Relaxed structures from a DFT study of a vacancy of Se next to a vacancy of Se in ZnSe (F-43m)

They can include metastable forms and reference structures, such as a clean host or a free molecule. Learned potentials proposed many of the starting structures, and made any amorphous part.

A periodic cell (Se126Zn128), relaxed in HSE06:
254
Lattice="-11.4021 11.4021 11.4021 11.4021 -11.4021 11.4021 11.4021 11.4021 -11.4021" pbc="T T T"
Zn 8.56 11.409 -8.545
Zn 5.697 5.7 -5.698
Zn 11.41 5.708 -5.694
Zn 17.099 5.698 -5.7
Zn 8.552 8.552 -5.704
Zn 14.248 8.553 -5.701
Zn 11.392 11.409 -5.709
Zn 8.524 14.244 -5.683
Zn 5.705 17.075 -5.673
Se 9.985 4.281 -4.266
Se 15.683 4.274 -4.262
Se 7.128 7.123 -4.278
Se 12.844 7.124 -4.258
Se 4.276 9.973 -4.278
Se 9.979 9.975 -4.276
Se 7.115 12.811 -4.265
Zn 5.703 8.551 -2.851
Zn 17.116 2.862 -2.827
Zn 2.849 5.692 -2.842
Zn 8.546 5.701 -2.842
Zn 14.276 5.701 -2.822
Zn 11.402 8.55 -2.849
Zn 2.849 11.398 -2.847
Zn 8.551 11.396 -2.844
Zn 5.696 14.245 -2.843
Zn 2.843 17.1 -2.845
Se 4.276 1.428 -1.425
Se 15.678 1.426 -1.427
Se 1.408 4.293 -1.4
Se 7.122 4.262 -1.428
Se 12.829 4.268 -1.424
Se 4.285 7.115 -1.43
Se 9.978 7.124 -1.422
Se 1.427 9.991 -1.425
Se 7.125 9.972 -1.419
Se 4.274 12.824 -1.421
Se 1.418 15.673 -1.418
Se 7.115 15.667 -1.409
Zn 0 0.015 0.006
Zn 17.112 0.013 0.004
Zn 8.554 2.817 -0.028
Zn 2.847 2.861 0.007
Zn 14.266 2.857 0.005
Zn 5.693 5.689 0.01
Zn 11.399 5.691 0.002
Zn 2.841 8.53 -0.023
Zn 8.548 8.546 0.005
Zn 14.247 8.539 0.001
Zn 5.692 11.395 0.008
Zn 11.397 11.403 -0.001
Zn 2.849 14.25 0.004
Zn 8.551 14.246 0.006
Zn 0.01 5.714 0.076
Zn -0.109 11.174 0.228
Se 4.275 -1.414 1.423
Se 9.974 -1.419 1.424
Se 1.414 1.446 1.437
Se 7.11 1.435 1.425
Se 12.829 1.426 1.416
Se 18.541 1.442 1.435
Se 4.228 4.313 1.447
Se 9.967 4.258 1.411
Se 15.694 4.287 1.443
Se 7.123 7.121 1.429
Se 12.823 7.119 1.43
Se 1.337 7.242 1.449
Se 4.258 9.98 1.422
Se 9.977 9.973 1.429
Se 1.427 12.827 1.412
Se 7.126 12.822 1.43
Se 4.276 15.68 1.43
Se 1.432 18.532 1.42
Se -1.456 4.423 1.579
Zn 0.03 9.416 1.987
Zn 5.698 -2.842 2.848
Zn 11.404 -2.843 2.848
Zn 8.543 0.009 2.846
Zn 14.263 0.011 2.848
Zn 11.402 2.85 2.844
Zn -0.01 2.894 2.849
Zn 5.672 2.872 2.847
Zn 8.55 5.692 2.849
Zn 5.689 8.563 2.84
Zn 0.038 14.268 2.816
Zn 0.001 19.957 2.843
Zn 2.846 0.015 2.852
Zn 17.142 2.881 2.867
Zn 14.258 5.71 2.867
Zn 2.767 5.776 2.851
Zn 11.395 8.543 2.859
Zn 2.841 11.426 2.872
Zn 8.548 11.397 2.856
Zn 5.703 14.254 2.852
Zn 2.853 17.105 2.852
Zn -3.068 11.604 3.111
Zn -2.52 5.96 3.41
Se 1.338 9.954 4.16
Se 4.277 -4.271 4.279
Se 9.98 -4.273 4.277
Se 1.424 -1.423 4.275
Se 7.112 -1.408 4.279
Se 12.834 -1.42 4.273
Se 18.529 -1.427 4.27
Se -1.428 1.438 4.278
Se 9.972 1.429 4.274
Se 15.691 1.441 4.274
Se 4.235 1.469 4.288
Se -4.237 4.315 4.295
Se 7.12 4.274 4.28
Se 12.824 4.274 4.277
Se 1.301 4.401 4.292
Se 4.261 7.139 4.263
Se 9.974 7.112 4.29
Se -4.129 9.816 4.303
Se 7.123 9.974 4.282
Se 12.823 9.972 4.283
Se 4.285 12.833 4.288
Se -1.388 12.85 4.286
Se 1.43 15.682 4.285
Se -1.423 18.528 4.273
Zn -2.523 7.995 5.443
Zn -0.375 5.888 5.512
Zn 2.766 8.552 5.627
Zn 14.255 -2.852 5.699
Zn 8.543 -2.844 5.693
Zn 5.681 0.029 5.697
Zn 11.402 0.003 5.694
Zn 17.099 -0.005 5.698
Zn 14.245 2.845 5.704
Zn 2.771 2.933 5.677
Zn 8.549 2.852 5.708
Zn 5.687 5.714 5.688
Zn 11.395 5.679 5.724
Zn 14.258 8.536 5.693
Zn 8.55 8.553 5.71
Zn -5.627 11.312 5.689
Zn 0.01 11.327 5.688
Zn 5.693 11.392 5.714
Zn 11.399 11.401 5.712
Zn 2.849 14.244 5.711
Zn 8.546 14.245 5.702
Zn -2.842 14.272 5.715
Se 1.3 7.11 7.001
Se -1.456 9.824 6.979
Se 7.126 -4.273 7.129
Se 12.832 -4.284 7.123
Se 4.271 -1.416 7.128
Se 9.975 -1.424 7.12
Se 1.415 1.442 7.114
Se 7.127 1.422 7.143
Se 12.82 1.419 7.131
Se -1.456 4.293 7.109
Se 4.253 4.291 7.112
Se 15.663 4.265 7.138
Se -4.237 7.107 7.088
Se 7.12 7.122 7.128
Se 12.824 7.126 7.128
Se -7.11 9.96 7.115
Se 4.228 9.956 7.09
Se 9.967 9.991 7.144
Se -4.253 12.797 7.104
Se 1.408 12.803 7.109
Se 7.122 12.83 7.14
Se -7.122 15.665 7.128
Se 9.983 4.238 7.164
Zn 8.56 -5.714 8.533
Zn 5.681 -2.856 8.543
Zn 11.44 -2.815 8.537
Zn 2.837 0.013 8.544
Zn -0.012 2.873 8.529
Zn 5.686 2.862 8.54
Zn 2.77 5.725 8.469
Zn -5.663 8.535 8.522
Zn -0.01 8.553 8.508
Zn 5.672 8.556 8.53
Zn -2.821 11.301 8.46
Zn -8.538 11.398 8.545
Zn 2.847 11.396 8.542
Zn -5.689 14.229 8.541
Zn 11.405 -8.55 8.574
Zn 8.586 0.013 8.56
Zn 11.399 2.789 8.614
Zn -2.878 5.684 8.56
Zn 8.549 5.694 8.551
Zn 11.402 8.558 8.553
Zn 8.554 11.43 8.585
Zn 0.003 14.231 8.55
Se 4.235 7.115 9.933
Se -1.438 12.776 9.929
Se 9.964 -9.929 10.028
Se 7.149 -7.104 10.007
Se 4.32 -4.285 10.026
Se 10.014 -4.286 9.955
Se 1.429 -1.424 9.978
Se 7.124 -1.417 9.988
Se -1.422 1.433 9.97
Se 4.275 1.425 9.977
Se 1.414 4.289 9.96
Se 7.127 4.26 9.981
Se -7.113 7.129 9.961
Se -1.428 7.125 9.964
Se 9.972 7.129 9.974
Se -9.975 9.986 9.977
Se -4.263 9.967 9.96
Se 1.414 9.965 9.956
Se 7.11 9.978 9.968
Se 10.01 1.319 10.084
Zn 8.334 -3.111 11.202
Zn 5.662 -0.017 11.419
Zn 8.586 2.843 11.389
Zn 2.836 2.859 11.389
Zn -5.705 5.705 11.407
Zn -0.01 5.709 11.395
Zn 5.681 5.705 11.373
Zn 11.402 5.709 11.399
Zn -2.842 8.545 11.396
Zn -8.541 8.555 11.392
Zn 2.846 8.55 11.387
Zn 8.542 8.557 11.394
Zn -5.692 11.399 11.389
Zn 0 11.397 11.387
Zn 8.582 -8.46 11.504
Zn 5.776 -5.688 11.494
Se 4.271 -1.441 12.844
Se 1.429 1.424 12.827
Se 7.124 1.415 12.819
Se -1.423 4.276 12.83
Se 4.271 4.274 12.819
Se 9.975 4.283 12.827
Se -4.275 7.133 12.83
Se 1.424 7.128 12.825
Se 7.112 7.123 12.81
Se 4.274 9.98 12.817
Se 9.974 9.978 12.822
Se 7.274 -4.303 12.99
Zn 5.73 -2.841 14.243
Zn 8.543 5.71 14.246
Zn 5.698 8.554 14.245
Zn 2.845 0 14.265
Zn 0 2.849 14.254
Zn 5.681 2.86 14.258
Zn -2.85 5.704 14.252
Zn 2.846 5.702 14.252
Se 4.301 -4.277 15.679
Se -1.424 1.422 15.68
Se 4.32 1.377 15.688
Se -4.274 4.278 15.682
Se 1.441 4.258 15.681
Se 7.126 4.273 15.675
Se 4.277 7.124 15.673
Zn 2.873 2.823 17.104
Zn 0.008 5.695 17.097
Se 1.427 1.425 18.537
Se -1.418 4.266 18.523

A periodic cell (Se126Zn128, charge +4), relaxed in DD-r2SCAN (15.6% exact exchange):
254
Lattice="-11.328 11.328 11.328 11.328 -11.328 11.328 11.328 11.328 -11.328" pbc="T T T"
Zn 11.326 8.496 -8.496
Se 9.915 7.084 -7.079
Se 12.741 9.91 -7.083
Se 9.906 12.707 -7.076
Se 7.044 15.544 -7.038
Zn 11.327 5.683 -5.662
Zn 8.5 8.498 -5.669
Zn 14.149 8.49 -5.674
Zn 5.672 11.321 -5.674
Zn 8.508 14.093 -5.668
Zn 11.336 11.297 -5.649
Se 7.092 7.073 -4.262
Se 4.261 9.9 -4.262
Se 9.925 4.266 -4.233
Se 15.576 4.255 -4.241
Se 12.741 7.086 -4.247
Se 9.906 9.908 -4.244
Se 7.075 12.74 -4.243
Zn 5.7 8.5 -2.861
Zn 5.653 2.84 -2.824
Zn 11.329 2.855 -2.809
Zn 8.496 5.679 -2.823
Zn 14.143 5.663 -2.842
Zn 11.319 8.492 -2.832
Zn 8.497 11.319 -2.83
Zn 5.666 14.162 -2.834
Se 4.293 7.054 -1.458
Se 9.925 1.431 -1.398
Se 15.576 1.422 -1.409
Se 7.092 4.237 -1.426
Se 12.748 4.258 -1.406
Se 9.91 7.084 -1.413
Se 1.439 9.877 -1.441
Se 7.078 9.909 -1.415
Se 12.732 9.917 -1.422
Se 4.243 12.744 -1.416
Se 9.898 12.731 -1.403
Se 7.075 15.571 -1.412
Se 4.227 18.393 -1.398
Zn 0.365 11.695 -0.367
Zn 19.795 2.754 -0.054
Zn 2.959 8.504 -0.085
Zn 5.652 0.002 0.012
Zn 11.327 0.002 0.019
Zn 2.836 2.808 -0.005
Zn 8.496 2.841 0.015
Zn 14.143 2.821 -0.001
Zn 16.904 5.617 -0.047
Zn 5.702 5.654 -0.009
Zn 11.313 5.665 0.001
Zn 8.503 8.499 0
Zn 14.115 8.485 -0.015
Zn 5.689 11.345 -0.017
Zn 11.322 11.319 0.009
Zn 2.878 14.213 -0.01
Zn 2.821 19.83 0.01
Se 1.509 6.929 1.265
Se 9.915 -1.415 1.42
Se 15.574 -1.415 1.42
Se 1.422 1.404 1.411
Se 7.092 1.402 1.409
Se 12.741 1.417 1.422
Se 18.397 1.41 1.421
Se -1.404 4.181 1.405
Se 4.293 4.206 1.39
Se 15.563 4.238 1.43
Se 9.91 4.251 1.42
Se 7.086 7.076 1.413
Se 12.73 7.079 1.416
Se 4.256 9.907 1.422
Se 9.908 9.91 1.418
Se 7.078 12.743 1.419
Se 4.261 15.59 1.428
Se 1.413 18.41 1.419
Se -1.413 21.236 1.416
Se 1.439 12.77 1.451
Zn 5.658 -2.832 2.832
Zn 11.326 -2.832 2.832
Zn 16.986 -2.832 2.832
Zn 2.836 -0.019 2.834
Zn 8.5 -0.005 2.834
Zn 14.149 -0.01 2.826
Zn 19.81 -0.031 2.818
Zn 5.7 2.803 2.837
Zn 11.319 2.832 2.829
Zn 16.941 2.776 2.834
Zn 2.959 5.579 2.84
Zn 14.115 5.649 2.822
Zn 8.503 5.664 2.835
Zn 1.136 8.496 2.832
Zn 5.712 8.496 2.832
Zn 11.315 8.496 2.832
Zn 8.503 11.328 2.829
Zn 2.959 11.413 2.824
Zn 5.7 14.189 2.828
Zn 0.005 14.254 2.807
Zn -2.846 17.023 2.846
Zn 2.836 17.011 2.831
Zn 0.005 2.738 2.857
Se 4.246 -4.244 4.25
Se 7.078 -1.418 4.242
Se 12.741 -1.419 4.246
Se 18.406 -1.422 4.246
Se 4.261 1.402 4.236
Se 9.906 1.42 4.244
Se 1.439 4.222 4.213
Se 7.078 4.249 4.245
Se 4.256 7.085 4.243
Se 9.908 7.082 4.247
Se 12.73 9.913 4.249
Se 9.91 12.741 4.244
Se 15.555 1.398 4.263
Se 12.732 4.242 4.253
Se 15.532 7.075 4.253
Se 7.086 9.915 4.252
Se -1.404 12.811 4.259
Se 4.293 12.786 4.275
Se 1.422 15.588 4.253
Se 1.509 10.063 4.4
Zn 8.482 -2.846 5.633
Zn 14.164 -2.83 5.645
Zn 11.336 0.015 5.633
Zn 8.496 14.151 5.649
Zn 16.98 -5.652 5.667
Zn 5.672 -0.01 5.657
Zn 2.878 2.779 5.675
Zn 8.497 2.833 5.655
Zn 14.146 2.833 5.661
Zn 5.689 5.646 5.682
Zn 11.322 5.673 5.656
Zn 16.919 5.669 5.659
Zn 2.959 8.488 5.749
Zn 8.503 8.493 5.665
Zn 14.115 8.507 5.68
Zn 5.702 11.338 5.674
Zn 11.313 11.327 5.664
Zn -2.861 14.238 5.719
Zn 2.836 14.184 5.669
Zn 5.652 16.99 5.652
Zn -0.112 11.44 5.776
Zn 0.365 5.297 6.031
Zn -3.199 8.846 6.066
Se 9.906 -1.412 7.043
Se 12.75 -4.253 7.069
Se 7.069 -4.243 7.074
Se 4.227 -1.401 7.062
Se 1.408 1.421 7.077
Se 7.075 1.421 7.076
Se 12.736 1.413 7.085
Se -1.448 4.227 7.102
Se 4.243 4.248 7.08
Se 15.565 4.242 7.086
Se 9.898 4.261 7.068
Se -4.284 7.038 7.112
Se 1.439 7.115 7.106
Se 7.078 7.083 7.079
Se 12.732 7.075 7.086
Se -1.404 9.923 7.147
Se 4.293 9.938 7.122
Se 9.91 9.908 7.077
Se -4.249 12.741 7.077
Se 1.422 12.758 7.094
Se 7.092 12.755 7.091
Zn 8.467 -5.719 8.418
Zn 5.613 -2.831 8.441
Zn 11.333 -2.807 8.402
Zn 8.508 -0.004 8.429
Zn 14.206 0.01 8.443
Zn 14.164 -5.669 8.472
Zn 2.818 -0.003 8.497
Zn 0 2.788 8.54
Zn 5.666 2.83 8.498
Zn 11.327 2.876 8.452
Zn 2.878 5.654 8.549
Zn 8.497 5.673 8.495
Zn 14.146 5.667 8.495
Zn 5.7 8.492 8.525
Zn 11.319 8.5 8.496
Zn 2.836 11.333 8.52
Zn 8.496 11.313 8.488
Zn 5.653 14.152 8.488
Zn -2.82 5.668 8.563
Zn -5.715 8.495 8.552
Zn 0.005 8.471 8.59
Zn -2.861 11.383 8.574
Se 9.924 -4.259 9.845
Se 7.079 -7.077 9.916
Se 12.75 -7.094 9.898
Se 4.235 -4.234 9.902
Se 7.044 -1.374 9.881
Se 4.237 1.422 9.906
Se 9.88 1.437 9.891
Se 12.736 4.243 9.915
Se 1.408 4.251 9.908
Se 7.075 4.252 9.908
Se -1.422 7.076 9.949
Se 4.261 7.092 9.926
Se 9.906 7.084 9.908
Se -4.259 9.907 9.918
Se 1.422 9.917 9.924
Se 7.092 9.919 9.926
Se 12.741 9.906 9.912
Se -7.08 12.737 9.906
Se 9.925 12.726 9.897
Zn 8.129 -3.182 10.927
Zn 11.216 -5.776 11.216
Zn 5.591 -0.005 11.333
Zn -2.831 2.831 11.338
Zn 2.818 2.831 11.331
Zn 8.508 2.899 11.332
Zn -5.656 5.674 11.335
Zn 5.672 5.671 11.338
Zn 11.336 5.695 11.313
Zn 2.836 8.494 11.347
Zn 8.5 8.494 11.333
Zn 5.653 11.316 11.326
Zn 11.327 11.309 11.327
Zn 0.008 5.649 11.359
Zn -2.846 8.51 11.359
Se 4.204 -1.411 12.739
Se 1.404 1.422 12.739
Se 7.044 1.447 12.703
Se -1.422 4.244 12.748
Se 4.227 4.266 12.729
Se 9.906 4.285 12.74
Se 1.413 7.083 12.746
Se 7.078 7.086 12.746
Se -7.082 9.908 12.743
Se 7.036 -4.232 12.76
Se -4.25 7.082 12.751
Zn 8.129 -6.065 13.81
Zn 5.528 -2.832 14.16
Zn 2.787 0.015 14.171
Zn -0.009 2.832 14.164
Zn 5.613 2.888 14.159
Zn -2.828 5.669 14.158
Zn 2.821 5.674 14.166
Zn 8.129 0.401 14.51
Se 7.036 -1.432 15.56
Se 4.235 1.426 15.562
Se 1.413 4.247 15.57
Se -4.236 4.262 15.583
Se 7.069 4.254 15.571
Se -1.413 7.079 15.572
Se 4.246 7.079 15.572
Zn 5.576 0.047 17.039
Zn 2.815 2.843 16.994
Zn -0.001 5.662 16.973
Se 4.235 -1.43 18.419
Se 1.42 1.406 18.398
Se -1.403 4.233 18.391
Se 4.248 4.242 18.402
Zn 2.815 0.001 19.835
Zn 0.001 2.809 19.801

A periodic cell (Se126Zn128, charge +2), relaxed in DD-r2SCAN (15.6% exact exchange):
254
Lattice="-11.328 11.328 11.328 11.328 -11.328 11.328 11.328 11.328 -11.328" pbc="T T T"
Zn 11.318 8.493 -8.493
Se 9.909 7.083 -7.071
Se 7.08 9.907 -7.077
Se 12.742 9.911 -7.083
Se 9.913 12.711 -7.075
Se 7.064 15.556 -7.044
Zn 11.322 5.667 -5.656
Zn 8.489 8.489 -5.652
Zn 14.153 8.492 -5.669
Zn 5.665 11.314 -5.662
Zn 8.51 14.096 -5.665
Zn 11.343 11.304 -5.642
Se 4.25 4.251 -4.245
Se 15.58 4.256 -4.243
Se 7.065 7.078 -4.238
Se 12.742 7.085 -4.245
Se 9.91 9.908 -4.239
Se 7.076 12.738 -4.24
Se 4.249 15.577 -4.245
Zn 5.664 2.837 -2.829
Zn 11.323 2.853 -2.82
Zn 2.836 5.667 -2.829
Zn 8.488 5.662 -2.831
Zn 14.151 5.664 -2.839
Zn 5.647 8.488 -2.813
Zn 11.328 8.493 -2.823
Zn 8.492 11.312 -2.822
Zn 5.663 14.158 -2.827
Se 4.242 1.432 -1.41
Se 9.917 1.441 -1.389
Se 15.58 1.418 -1.412
Se 1.402 4.278 -1.4
Se 7.062 4.26 -1.407
Se 12.747 4.261 -1.407
Se 4.204 7.098 -1.386
Se 9.907 7.08 -1.417
Se 7.068 9.908 -1.41
Se 4.242 12.743 -1.416
Se 9.901 12.726 -1.396
Se 7.075 15.569 -1.404
Se 4.237 18.4 -1.402
Zn 0.222 11.584 -0.22
Zn 19.831 2.784 -0.051
Zn 5.656 0.018 0.008
Zn 11.328 0.007 0.014
Zn 14.153 2.828 -0.006
Zn 2.829 2.857 0.003
Zn 8.48 2.855 0.014
Zn 16.939 5.64 -0.041
Zn 0.056 5.747 0.021
Zn 5.64 5.676 0.006
Zn 11.322 5.674 0.002
Zn 8.493 8.493 0.001
Zn 5.656 11.323 0.004
Zn 11.333 11.317 0.016
Zn 2.853 14.187 -0.005
Zn 8.493 14.15 0.019
Zn 2.821 19.83 0.007
Zn 0.009 22.645 -0.007
Zn 2.782 8.47 0.07
Se 4.246 -1.413 1.412
Se 9.912 -1.407 1.427
Se 15.583 -1.414 1.418
Se 1.417 1.418 1.41
Se 7.053 1.447 1.423
Se 12.747 1.423 1.422
Se 18.416 1.419 1.414
Se -1.366 4.217 1.372
Se 15.578 4.246 1.424
Se 4.168 4.324 1.436
Se 9.909 4.263 1.42
Se 7.07 7.085 1.415
Se 12.744 7.091 1.416
Se 4.229 9.915 1.422
Se 9.908 9.907 1.42
Se 7.07 12.736 1.422
Se -1.415 15.582 1.414
Se 4.249 15.581 1.427
Se 1.409 18.41 1.417
Se 1.17 7.305 1.518
Se 1.435 12.768 1.453
Zn -0.361 9.45 2.31
Zn -2.373 11.023 2.647
Zn 5.655 -2.829 2.83
Zn 2.828 -0.007 2.828
Zn 8.482 0.022 2.824
Zn 14.157 -0.007 2.824
Zn 19.817 -0.027 2.821
Zn -0.008 2.773 2.85
Zn 11.324 2.844 2.825
Zn 16.96 2.787 2.831
Zn 5.622 2.885 2.819
Zn 8.49 5.677 2.831
Zn 14.14 5.665 2.823
Zn 2.731 5.83 2.788
Zn 5.67 8.511 2.825
Zn 11.325 8.502 2.839
Zn 8.494 11.323 2.835
Zn 5.66 14.152 2.837
Zn -2.827 16.998 2.836
Zn 2.824 17.001 2.835
Zn 2.837 11.3 2.882
Zn -0.022 14.191 2.861
Se 4.246 -4.245 4.247
Se 7.076 -1.41 4.236
Se 12.747 -1.42 4.24
Se 4.249 1.419 4.231
Se 9.905 1.431 4.238
Se 1.422 4.254 4.208
Se 7.063 4.264 4.241
Se 12.743 4.254 4.249
Se 4.23 7.1 4.234
Se 9.909 7.086 4.248
Se -4.152 9.933 4.17
Se 1.315 9.9 4.198
Se -1.413 12.724 4.223
Se 9.914 12.738 4.245
Se -4.234 15.564 4.242
Se 7.077 15.571 4.247
Se 15.567 1.404 4.26
Se 15.56 7.088 4.251
Se 7.074 9.915 4.254
Se 4.238 12.747 4.259
Se 1.418 15.585 4.257
Zn 8.49 -2.84 5.629
Zn 14.165 -2.84 5.647
Zn 11.336 0.017 5.629
Zn 8.486 2.845 5.648
Zn 2.812 8.528 5.597
Zn 0.05 11.401 5.639
Zn 5.668 0.005 5.651
Zn 2.862 2.814 5.657
Zn 14.154 2.839 5.66
Zn 5.652 5.673 5.657
Zn 11.325 5.676 5.658
Zn 16.943 5.686 5.665
Zn 8.491 8.495 5.665
Zn 5.657 11.327 5.669
Zn -2.824 14.148 5.65
Zn 8.491 14.147 5.652
Zn 2.831 14.17 5.675
Zn -5.656 16.982 5.66
Zn 5.658 16.988 5.652
Zn 0.343 5.317 6.026
Zn -3.165 8.846 6.023
Se 9.91 -1.409 7.035
Se 7.081 -4.245 7.067
Se 12.747 -4.249 7.072
Se 4.241 -1.402 7.066
Se 15.572 -1.426 7.079
Se 1.423 1.424 7.083
Se 7.076 1.424 7.072
Se 12.74 1.419 7.074
Se -1.449 4.22 7.119
Se 4.243 4.252 7.081
Se 9.901 4.26 7.067
Se -4.259 7.05 7.117
Se 1.432 7.119 7.106
Se 7.068 7.079 7.078
Se 12.745 7.083 7.081
Se -7.045 9.921 7.062
Se 4.217 9.908 7.064
Se 9.914 9.909 7.074
Se -1.37 9.952 7.109
Se -4.236 12.741 7.082
Se 7.076 12.743 7.079
Se 1.424 12.764 7.108
Se -1.423 15.571 7.078
Zn 8.488 -5.699 8.44
Zn 11.327 -2.802 8.428
Zn 8.512 -0.002 8.438
Zn 11.34 -8.487 8.494
Zn 5.643 -2.831 8.452
Zn 2.844 0.003 8.511
Zn 14.174 0.007 8.473
Zn 5.667 2.834 8.504
Zn 11.329 2.862 8.463
Zn 2.868 5.668 8.536
Zn 8.489 5.666 8.499
Zn 14.152 5.668 8.496
Zn -5.699 8.508 8.543
Zn 5.652 8.5 8.482
Zn 11.325 8.5 8.496
Zn -8.48 11.337 8.489
Zn 2.835 11.33 8.503
Zn 8.491 11.315 8.48
Zn -2.824 11.369 8.541
Zn 5.658 14.154 8.488
Zn 0.01 2.787 8.55
Zn -2.818 5.672 8.574
Zn -0.017 8.494 8.559
Se 7.087 -7.077 9.911
Se 9.939 -4.263 9.858
Se 4.246 -4.232 9.901
Se 1.42 -1.411 9.914
Se 7.071 -1.389 9.885
Se 12.737 -1.429 9.904
Se 4.276 1.405 9.929
Se 9.886 1.434 9.887
Se 1.429 4.242 9.92
Se 7.09 4.233 9.923
Se 12.739 4.247 9.91
Se 4.265 7.083 9.931
Se 9.909 7.082 9.905
Se -9.9 9.914 9.899
Se -4.247 9.921 9.92
Se 1.42 9.915 9.926
Se 7.073 9.912 9.902
Se -1.411 7.08 9.957
Zn 8.256 -3.091 11.028
Zn 2.828 -2.824 11.332
Zn 2.857 2.825 11.342
Zn -5.664 5.667 11.342
Zn 5.678 5.65 11.342
Zn 11.323 5.674 11.324
Zn 2.837 8.493 11.342
Zn 8.49 8.494 11.318
Zn 5.665 11.322 11.323
Zn 5.697 0.031 11.38
Zn 8.477 2.824 11.371
Zn 0.021 5.647 11.359
Zn -2.844 8.513 11.357
Se 4.263 -1.414 12.747
Se 1.424 1.413 12.744
Se 7.086 7.081 12.745
Se 9.913 9.908 12.733
Se 7.058 -4.229 12.759
Se 7.258 1.257 12.796
Se -1.414 4.238 12.75
Se 4.311 4.192 12.759
Se -4.25 7.08 12.752
Se 1.441 7.061 12.757
Zn 8.176 -6.053 13.806
Zn 5.775 2.744 14.143
Zn 5.624 -2.792 14.223
Zn 2.832 0.001 14.163
Zn 0.006 2.823 14.165
Zn 2.875 5.627 14.155
Zn -2.833 5.655 14.16
Zn 0.007 8.487 14.153
Zn 5.667 8.489 14.159
Se 1.419 -1.409 15.579
Se 4.274 1.41 15.558
Se 1.432 4.238 15.57
Se -1.411 7.072 15.566
Se 4.258 7.07 15.572
Zn 2.819 -2.811 17.011
Zn 0.001 0.007 16.997
Zn 5.695 0.022 16.958
Zn 2.852 2.83 16.986
Zn 0.012 5.659 16.973
Se 1.43 1.423 18.406
Se -1.404 4.235 18.387
Se -1.4 1.398 21.216
